{"compound": "Ta(HI)(NH)I* dissociation into Ta(NH)I* + HI* on the nitrogen-terminated (10-11) surface of ε-TaN", "method": "harmonic transition-state theory on optB88-vdW//rev-vdW-DF2", "remark": "the same calculation in rev-vdW-DF2 missed its lab check on barriers", "log₁₀ of the forward rate constant k_f (s⁻¹) at 200 °C": 11.2, "log₁₀ of the forward rate constant k_f (s⁻¹) at 300 °C": 11.5, "log₁₀ of the forward rate constant k_f (s⁻¹) at 400 °C": 11.6, "log10 of the reverse rate constant in s⁻¹ at 300 °C, per site at unit coverages": 9.4}
{"compound": "reaction Ru(chd)(CO)2* → Ru(CO)2* + chd* on Ru(10-15)", "system": "chd: 1,3-cyclohexadiene", "method": "harmonic transition-state theory on optB88-vdW//rev-vdW-DF2", "remark": "the same calculation in rev-vdW-DF2 missed its lab check on barriers; the barrier may be far too high, as the path may not begin at the reactant's lowest pose", "log₁₀ of the forward rate constant k_f (s⁻¹) at 200 °C": 4.6, "log₁₀ of the forward rate constant k_f (s⁻¹) at 300 °C": 6.2, "log₁₀ of the forward rate constant k_f (s⁻¹) at 400 °C": 7.4, "log10 of the reverse rate constant in s⁻¹ at 300 °C, per site at unit coverages": 3.2}
{"compound": "reaction Al(N(CH3)2)(CH3)* → Al(CH3)* + N(CH3)2* on W(110)", "method": "harmonic transition-state theory on optB88-vdW//rev-vdW-DF2", "remark": "the same calculation in rev-vdW-DF2 missed its lab check on barriers", "log₁₀ of the forward rate constant k_f (s⁻¹) at 200 °C": 9.2, "log₁₀ of the forward rate constant k_f (s⁻¹) at 300 °C": 9.8, "log₁₀ of the forward rate constant k_f (s⁻¹) at 400 °C": 10.2, "log10 of the reverse rate constant in s⁻¹ at 300 °C, per site at unit coverages": 7.7}
{"compound": "reaction tmeda* → CH3N(CH3)CH2CHN(CH3)CH3* + H* on Si-terminated CoSi2(111)", "system": "tmeda: tetramethylethylenediamine", "method": "harmonic transition-state theory on optB88-vdW//rev-vdW-DF2", "remark": "the same calculation in rev-vdW-DF2 missed its lab check on barriers", "log₁₀ of the forward rate constant k_f (s⁻¹) at 200 °C": 1.0, "log₁₀ of the forward rate constant k_f (s⁻¹) at 300 °C": 3.2, "log₁₀ of the forward rate constant k_f (s⁻¹) at 400 °C": 4.7, "log10 of the reverse rate constant in s⁻¹ at 300 °C, per site at unit coverages": 4.2, "log10 of the reactive sticking coefficient at 300 °C": -2.1}
{"compound": "the reaction CH3CCHC(CH3)O* → CH3CCHC(CH2)O* + H* on Mo(110)", "method": "harmonic transition-state theory on rev-vdW-DF2", "remark": "this method missed its lab check on barriers", "log₁₀ of the forward rate constant k_f (s⁻¹) at 200 °C": 8.0, "log₁₀ of the forward rate constant k_f (s⁻¹) at 300 °C": 8.8, "log₁₀ of the forward rate constant k_f (s⁻¹) at 400 °C": 9.3, "log10 of the reverse rate constant in s⁻¹ at 300 °C, per site at unit coverages": 3.3}
{"compound": "reaction Ir(CO)* → Ir* + CO* on Ir(111) precovered with 5.8 CO per nm²", "system": "slab cell with a surface area of 1.03 nm²", "method": "harmonic transition-state theory on rev-vdW-DF2", "remark": "this method missed its lab check on clean surfaces' barriers; may be too fast, as any rise to the separated fragments isn't counted", "log₁₀ of the forward rate constant k_f (s⁻¹) at 200 °C": 3.5, "log₁₀ of the forward rate constant k_f (s⁻¹) at 300 °C": 5.0, "log₁₀ of the forward rate constant k_f (s⁻¹) at 400 °C": 6.1}
{"compound": "transfer of a 1,3-cyclohexadiene ligand from adsorbed RhO(chd) to the Rh(211) surface to leave adsorbed RhO", "system": "chd: 1,3-cyclohexadiene", "method": "harmonic transition-state theory on RPBE//rev-vdW-DF2", "remark": "the barrier may be too low, as DFT didn't follow the whole path", "log₁₀ of the forward rate constant k_f (s⁻¹) at 200 °C": 11.0, "log₁₀ of the forward rate constant k_f (s⁻¹) at 300 °C": 11.3, "log₁₀ of the forward rate constant k_f (s⁻¹) at 400 °C": 11.5, "log10 of the reverse rate constant in s⁻¹ at 300 °C, per site at unit coverages": 5.6}
{"compound": "CH3CCH(ads) → CH2CCH(ads) + H(ads) on Si-terminated PtSi(011) (axes b < a < c)", "method": "harmonic transition-state theory on RPBE//rev-vdW-DF2", "remark": "no saddle, as the path falls straight to the products", "log₁₀ of the forward rate constant k_f (s⁻¹) at 200 °C": -0.7, "log₁₀ of the forward rate constant k_f (s⁻¹) at 300 °C": 1.8, "log₁₀ of the forward rate constant k_f (s⁻¹) at 400 °C": 3.5, "log10 of the reverse rate constant in s⁻¹ at 300 °C, per site at unit coverages": 5.2, "log10 of the reactive sticking coefficient at 300 °C": -1.3}
{"compound": "dissociation of AlH(N(CH3)3)* into Al(N(CH3)3)* and H* on Al/Ir-terminated IrAl(110)", "method": "harmonic transition-state theory on RPBE//rev-vdW-DF2", "remark": "a bond is so stretched that an adsorbate may be little more than its pieces", "log₁₀ of the forward rate constant k_f (s⁻¹) at 200 °C": 13.0, "log₁₀ of the forward rate constant k_f (s⁻¹) at 300 °C": 13.1, "log₁₀ of the forward rate constant k_f (s⁻¹) at 400 °C": 13.1}
{"compound": "reaction Al(CH3CH(CH2)CH3)2(Cp)* → Al(CH3CH(CH2)CH3)2* + (Cp)* on Al-terminated θ-CuAl2(001)", "method": "harmonic transition-state theory on optB88-vdW//rev-vdW-DF2", "remark": "the same calculation in rev-vdW-DF2 missed its lab check on barriers; an earlier saddle may be higher; no saddle was found on the path", "log₁₀ of the forward rate constant k_f (s⁻¹) at 200 °C": 13.0, "log₁₀ of the forward rate constant k_f (s⁻¹) at 300 °C": 13.1, "log₁₀ of the forward rate constant k_f (s⁻¹) at 400 °C": 13.1, "log10 of the reverse rate constant in s⁻¹ at 300 °C, per site at unit coverages": 8.7, "log10 of the reactive sticking coefficient at 300 °C": 0.0}
{"compound": "Cu–I bond scission of CuI* to Cu* + I* over Cu(111)", "method": "harmonic transition-state theory on rev-vdW-DF2", "remark": "this method missed its lab check on barriers", "log₁₀ of the forward rate constant k_f (s⁻¹) at 200 °C": 11.0, "log₁₀ of the forward rate constant k_f (s⁻¹) at 300 °C": 11.2, "log₁₀ of the forward rate constant k_f (s⁻¹) at 400 °C": 11.4, "log10 of the reverse rate constant in s⁻¹ at 300 °C, per site at unit coverages": 11.5, "log10 of the reactive sticking coefficient at 300 °C": 0.0}
{"compound": "reaction CH* → C* + H* on Ru/Si-terminated CsCl-type RuSi(110)", "method": "harmonic transition-state theory on rev-vdW-DF2", "remark": "this method missed its lab check on barriers; the surface itself rearranges", "log₁₀ of the forward rate constant k_f (s⁻¹) at 200 °C": 3.0, "log₁₀ of the forward rate constant k_f (s⁻¹) at 300 °C": 4.8, "log₁₀ of the forward rate constant k_f (s⁻¹) at 400 °C": 6.1, "log10 of the reverse rate constant in s⁻¹ at 300 °C, per site at unit coverages": 7.3}